DFT results

Q: What does DFT (LDA) give for S2 Se5 Sn4 Te1 (space group P3m1, trigonal)?
A: The formation enthalpy is -0.33 eV atom⁻¹.

Task: estimate the DFT (PBEsol) result for As2 Br1 I1 Zn4 (space group I-4, tetragonal) ((100) biaxial strain, ε = +1.6%).
Answer: strain-induced change in total energy 1.922 meV atom⁻¹ and mean biaxial stress (tension positive) 0.743 GPa